{"compound": "amorphous multicomponent oxide with In, Ga and Zn cations in a mole ratio of 2:1:1", "system": "Zn atom (bonded to 4 O; 3.96 Å from the defect) at an O vacancy (charge +2; the missing O was bonded to 4 In; nearest metals In at 2.1 Å, In at 2.2 Å, In at 2.6 Å, In at 2.9 Å and In at 3.5 Å)", "method": "LAK on r²SCAN geometries", "remark": "such values missed their lab check; a learned potential made the glass; the sign means little, as η is near 1", "zinc-67 quadrupolar coupling C_Q [MHz]": -16.4}
{"compound": "CH₃C(CH₂)CH₃* on Ru(10-15)", "method": "detailed balance with unit sticking on RPBE//rev-vdW-DF2", "remark": "the same calculation in rev-vdW-DF2 missed its lab check on binding energies", "log10 k_des (s⁻¹) at 200 °C": 9.8, "log10 k_des (s⁻¹) at 300 °C": 11.0, "log10 k_des (s⁻¹) at 400 °C": 11.8}
{"compound": "zinc-blende BP", "space_group": "F-43m", "system": "Cu on B's site", "method": "HSE06", "remark": "this method missed its lab check", "maximum stable charge state [e]": 1, "lowest thermodynamically stable charge state [e]": -2}
{"compound": "a-Al₂O₃ with an OH site density of 7.2 sites/nm²", "system": "reaction MoOF4 → MoOF3* + F* at a full inhibitor layer of acetylacetone (enol) (bound by Hacac + OH* → C5H7O2* + H2O; 3.6 per nm²), less one molecule per cell,, 1.11 nm² cell, gas at 10 Pa", "method": "transition-state theory on rev-vdW-DF2//r²SCAN+rVV10", "remark": "not checked against measurements; from a constrained structure, not a true saddle; in the adsorbed product the ligand only bridges to the surface; one patch of a glass that a learned potential made; the product can fall back, so it assumes a further step that takes 1 s; the slab has a lower form; the true top may be higher; with estimated vibrations", "base-10 logarithm of the per-site net rate in s⁻¹ at 250 °C, assuming no competing reactions": -2.0, "base-10 logarithm of the per-site net rate in s⁻¹ at 400 °C, assuming no competing reactions": -4.7, "base-10 logarithm of the per-site net rate in s⁻¹ at 550 °C, assuming no competing reactions": -6.4}
{"compound": "low-density amorphous structure of InGaZnO₄ at 5.53 grams per cubic centimetre", "system": "Ga atom (bonded to 4 O; 3.76 Å from the defect) at interstitial H (charge +1; as a hydroxyl; nearest metals Zn at 2.3 Å, Zn at 2.4 Å, In at 2.5 Å, Ga at 2.7 Å and Ga at 3.4 Å)", "method": "LAK on r²SCAN geometries", "remark": "such values missed their lab check; a learned potential made the glass", "nuclear quadrupole coupling constant C_Q of ⁷¹Ga [MHz]": 15.8}
{"compound": "monoclinic HfO₂", "space_group": "P2₁/c, monoclinic", "system": "Si_Hf", "method": "r²SCAN with HSE06 band edges", "zero-phonon line energy E_ZPL for capture of a hole by the defect with charge -1 [eV]": 4.47, "relaxation energy E_rel (hole capture, initial charge -1) [eV]": 2.02, "avg. phonon energy (h⁺ capture at q = -1) [meV]": 43, "Huang–Rhys factor (lower bound) for hole capture in the -1 charge state": 47.6, "classical hole capture barrier (q = -1) [eV]": 0.74, "emission FWHM at 300 K for hole capture in charge state -1 [eV]": 0.84}
{"compound": "bare C54-TiSi2(001)", "system": "surface Ti atom (bonded to H and 8 Si; 0.1 Å below the adsorbate-free surface's top heavy atom) beside reacted HCl (split into Cl (on Ti) and H (on Si and Ti)), coverage 0.64 per nm²", "method": "r²SCAN+rVV10", "remark": "the thin slab distorts; the surface is metastable, as it has a lower form; includes a rearrangement of the slab; other products may be lower", "length of the Ti–H bond [angstrom]": 1.99, "smallest bond length d(Ti–Si) [angstrom]": 2.53, "longest Ti–Si bond [angstrom]": 2.86}
{"compound": "zinc-blende Si₀.₅Ge₀.₅", "space_group": "F-43m, cubic", "system": "interstitial Hf diffusion, an ordered alloy, path: the lowest for long-range travel, charge +1", "method": "HSE06", "remark": "a change of spin could lower the barrier; not checked against measurements", "diffusion energy barrier [eV]": 2.22, "migration volume (positive if pressure raises the barrier) [Å^3]": 12.1, "∂Em/∂ε_biax in the (001) plane, tensile strain positive [meV/%]": -83, "smallest signed change in migration barrier per unit tensile strain over all orientations, uniaxial stress along [110] [meV/%]": -65, "maximum strain derivative of the migration barrier over orientations, uniaxial stress along [110] (tensile strain positive) [meV/%]": -15}
{"compound": "an adatom of In on free-standing monolayer 2H-WSe2", "method": "rev-vdW-DF2", "favored charge state with the Fermi energy at the gap centre [e]": 1}
{"compound": "the reaction Ni(CO)3* → Ni(CO)2* + CO* on Al/Ni-terminated NiAl(110)", "method": "RPBE//rev-vdW-DF2", "Ea from the adsorbed reactant [eV]": 0.29}
{"compound": "aqueous cleavage of the Si-O bond of Si(CH2NH2)(OH)2-OSiH3 (a cluster model of a low-k film or a silane's monolayer) by HF2⁻", "system": "3 further explicit waters, etchant at 1 mol/L, associative path", "method": "LC-ωPBE-D3(BJ)/SMD//B3LYP-D4", "remark": "this method missed its lab check", "relative Gibbs energy of the pre-reactive complex (25 °C, separated reactants as zero) [kJ/mol]": -33.8, "relative Gibbs energy of TS1 (Si-F formation, 25 °C, separated reactants taken as zero) [kJ/mol]": -15.6, "free energy ΔG of the reaction intermediate referenced to infinitely separated reactants (adduct, 25 °C) [kJ/mol]": -37.8, "ΔG_TS2 relative to the free reactants (Si-O breaking, T = 25 °C) [kJ/mol]": 12.2, "Gibbs free energy of the product complex relative to the separated reactants at 25 °C [kJ/mol]": -14.1}
{"compound": "gas-phase dissociative ionization e⁻ + SiF2(NHtBu) → SiF2 + NHtBu⁺ (rearranged) + 2 e⁻", "method": "r²SCAN-D4//ωB97X-D3(BJ)", "remark": "not checked against measurements", "thermochemical threshold at 0 K [eV]": 7.52}
{"compound": "fluorine substituting for oxygen in amorphous indium gallium zinc oxide (In:Ga:Zn = 5:1:3)", "system": "at an O site originally bonded to Zn at 1.99 Å, In at 2.05 Å, In at 2.09 Å", "method": "HSE06 (relaxed in HSE06)", "remark": "a learned potential made the glass; not checked against measurements; one site in one model", "reaction energy for filling the oxygen vacancy with ½F₂ (charge state 0 → +1, Fermi level at the CBM, negative if favorable) [eV]": -4.37, "reaction energy for filling the oxygen vacancy with ½F₂ (charge state +2 → +1, Fermi level at the CBM, negative if favorable) [eV]": -4.45}
{"compound": "reaction CoCp2* → Co(cyclo[CCHCHCHCH])(Cp)* + H* on Co/Si-terminated CoSi(100)", "method": "RPBE//rev-vdW-DF2", "remark": "this method puts whole depositions too far uphill", "reaction energy at infinite separation of the adsorbed species [eV]": -0.05}
{"compound": "gas-phase electron-impact dissociative ionization IF₂ + e⁻ → F⁺ + IF + 2e⁻", "method": "PBE0-D3(BJ)//ωB97X-D3(BJ)", "remark": "not checked against measurements", "thermochemical threshold at 0 K [eV]": 19.57}
{"compound": "SiC", "space_group": "F-43m, cubic", "system": "Zr_Si at the (110) APB, after sliding sideways from the ideal structure, charge 0", "method": "r²SCAN", "remark": "not checked against measurements; the reference site may not be converged", "E_seg at the site nearest the fault plane, negative for binding [eV]": 0.372, "segregation energy at the lowest-energy site near the fault (negative = bound) [eV]": -0.584}
{"compound": "bare (10-10) face of AlN", "system": "C atom (in C4H13N2Si; bonded to 3 H and N; one of 4 alike) of reacted SiH(NMe2)3 (split into C4H13N2Si (on Al and N) and C2H6N (on Al)), coverage 1.08 per nm²", "method": "r²SCAN+rVV10", "remark": "other products may be lower", "smallest bond length d(C–H) [angstrom]": 1.09, "longest C–H bond [angstrom]": 1.10, "length of the C–N bond [angstrom]": 1.45, "z − z(top heavy atom of the adsorbate-free surface) [angstrom]": 4.3}
{"compound": "gas-phase dissociative electron attachment e⁻ + SnMe3(OSiH3) → SnMe3⁻ + SiH3O", "method": "r²SCAN-D4//ωB97X-D3(BJ)", "remark": "not checked against measurements", "thermochemical threshold at 0 K [eV]": 2.65}
{"compound": "the gas-phase reaction ZnMe → Zn + Me", "method": "a collision-limit estimate on r²SCAN-D4//PBE0-D3(BJ)", "remark": "not checked against measurements", "upper-bound log10 k(p→∞) at 200 °C, with k in s⁻¹": 7.2, "upper-bound log10 k(p→∞) at 300 °C, with k in s⁻¹": 8.6, "upper-bound log10 k(p→∞) at 400 °C, with k in s⁻¹": 9.6}
{"compound": "MgO", "system": "Sb_Mg, charge +1, no free-carrier scattering, 1e20 defects/cm³", "method": "PBEsol (partly with r²SCAN force constants) + T-matrix and Boltzmann transport", "remark": "the same calculation in r2SCAN missed its lab check on dopants that give free carriers", "lattice thermal conductivity κL at 300 K in the mass-only approximation for defect scattering [W/mK]": 43.8}
{"compound": "encounter complex of GeH₄ and SiH₂ preceding the gas-phase insertion that yields GeH₃SiH₃", "system": "singlet", "method": "PBE0-D3(BJ)//ωB97X-D3(BJ)", "remark": "not checked against measurements", "H_rel (298 K, separated reactants as zero) [kJ/mol]": -58.5}
{"compound": "self-trapped-hole peroxide state (q = +2) in a-In-Ga-Zn-O with In:Ga:Zn = 10:1:1", "system": "on atoms within a few Å of an O site at the top of the valence band, originally bonded to Zn at 1.91 Å, In at 2.09 Å, In at 2.11 Å", "method": "DD-PBE0", "remark": "a learned potential made the glass; not checked against measurements, and a related check on crystals missed; one site in one model", "(2+/0) transition level below the conduction band [eV]": 1.42, "(2+/0) transition level above the valence band [eV]": 1.27}
{"compound": "the aqueous reaction HF + H13FSi9 (SMILES F[Si]12[SiH2][SiH]3[SiH2][SiH]([SiH2][SiH]1[SiH2]3)[SiH2]2) → H14F2Si9 (SMILES F[Si]1(F)[SiH2][SiH]2[SiH2][SiH2][SiH2][SiH]([SiH2]2)[SiH2]1)", "system": "undissociated molecules at 1 mol/L in pure water, no explicit solvent", "method": "DLPNO-CCSD(T)/CBS//B3LYP-D4 plus ωB97M-V/SMD solvation", "remark": "checked against only a few measurements; the continuum hydrates HF too weakly", "reaction Gibbs energy ΔrG at 25 °C [kJ/mol]": -97.0}
{"compound": "rutile TiO₂ supercell (16 formula units) with 1 Y and 1 Ta substituting for Ti atoms", "system": "lowest arrangement found, stress-free, space group Cm, the ideal rutile cell's axes a ≤ b", "method": "PBEsol on r²SCAN+rVV10 geometries", "remark": "this method missed its lab check; the rutile cell can't hold a distortion that may lower it", "optical relative permittivity parallel to a": 6.97, "b-axis optical permittivity": 6.97, "c-axis electronic dielectric constant": 8.13}
{"compound": "TaAs", "space_group": "I4₁md, tetragonal", "system": "freestanding [100]-oriented nanowire, 1.01 nm in diameter,, 16 atoms per repeat, as Ta8As8, 300 K, current along the wire", "method": "r²SCAN", "remark": "not checked against measurements; partly reconstructed from the ideal cut", "ballistic conductance at -0.2 eV relative to the Fermi level [G₀]": 2.80, "ballistic conductance at -0.1 eV relative to the Fermi level [G₀]": 2.06, "ballistic conductance at +0.1 eV relative to the Fermi level [G₀]": 2.41, "ballistic conductance at +0.2 eV relative to the Fermi level [G₀]": 2.37}
{"compound": "the gas-phase dissociative ionization e⁻ + HfCpH3 → HfCpH2⁺ + H + 2 e⁻", "method": "PBE0-D3(BJ)//ωB97X-D3(BJ)", "remark": "not checked against measurements", "thermochemical threshold at 0 K [eV]": 9.52}
{"compound": "low quartz (SiO₂)", "system": "P_O, net spin 1 μB at charge +2 and 2 μB at charge +1, in a metastable form at charge +2", "method": "DD-r²SCAN", "remark": "it has rearranged away from the named sites; the spin is unsure; one vibration describes it poorly; such values missed their lab check", "Huang–Rhys factor on the q = +2 potential energy surface, starting from the q = +1 structure": 58, "effective phonon energy at charge +2, +2/+1 configuration coordinate [meV]": 43, "Huang–Rhys factor on the q = +1 potential energy surface, starting from the q = +2 structure": 180, "effective phonon energy at charge +1, +2/+1 configuration coordinate [meV]": 16, "emission bandwidth at 0 K for electron capture by a center of charge +2 [eV]": 0.66}
{"compound": "isolated neutral Al–Ar atom pair", "system": "lowest electronic state found, relative to the separate atoms", "method": "scalar-relativistic MP2", "remark": "not checked against measurements", "potential energy of interaction with the atoms 0.125 Å apart [eV]": 11709.7, "potential energy of interaction with the atoms 0.15 Å apart [eV]": 8560.4, "potential energy of interaction with the atoms 0.2 Å apart [eV]": 4957.5, "potential energy of interaction with the atoms 0.25 Å apart [eV]": 3116.7, "potential energy of interaction with the atoms 0.35 Å apart [eV]": 1520.3, "potential energy of interaction with the atoms 0.4 Å apart [eV]": 1134.5}
{"compound": "hydrogenated amorphous silicon carbonitride (SiCN:H) with 39% H (modelled as Si36N22C28H54)", "system": "one N2 molecule, at one cell's bottleneck, centred 1.78 Å from the nearest atom of the undisturbed glass, closest contact N to H 2.41 Å", "method": "r²SCAN+rVV10", "remark": "not checked against measurements; the glass is a bond-switching model; the top is approximate, as no saddle converged", "permeation barrier (highest point on the lowest-barrier path through the glass, relative to the free gas) [eV]": 0.12, "activation energy for diffusion, from the most stable site to the top of the easiest path through the glass [eV]": 0.37, "zero-point energy (ZPE) correction to the energy barrier for permeation [eV]": 0.03}
{"compound": "wurtzite CdSe", "system": "Y_Cd, in the growth that favours it most, with chemical potentials relative to the elements of -3.31 eV for Y and 0 eV for Cd", "method": "r²SCAN+rVV10 with HSE06 band edges + a hydrogenic model with r²SCAN's band mass", "remark": "not checked against measurements", "E_form at the VBM (q = 0) [eV]": 1.06}
{"compound": "phosphosilicate glass (P/Si molar ratio 0.125, simulated as Si₃₂P₄O₇₄)", "system": "one Xe atom", "method": "r²SCAN+rVV10", "remark": "not checked against measurements; the glass is a bond-switching model; in some cells the gas only turns or shifts at the saddle, or counted from a lower form of the glass", "median permeation barrier over 5 cells (highest point on the lowest-barrier path through the glass, relative to the free gas) [eV]": 2.31, "permeation barrier including zero-point energy, from the gas phase to the top of the easiest path through the glass (median over 5 cells) [eV]": 2.33, "median Ea for diffusion (highest transition state on the easiest route through the glass vs. the most stable site, n = 5 cells) [eV]": 2.34, "ZPE-corrected Ea for diffusion (energy maximum on the lowest-barrier route through the amorphous solid, relative to the deepest site, median of 5 cells) [eV]": 2.35}
{"compound": "hexagonal La₂O₃", "space_group": "P-3m1, trigonal", "system": "Ni_La, in its lowest form at each charge", "method": "DD-r²SCAN", "remark": "not checked against measurements", "trace of the relaxation volume tensor for q = -2, EF at the VBM [Å^3]": 2.9, "charge-state -2 relaxation volume, Fermi level pinned to the conduction band edge [Å^3]": 1.9}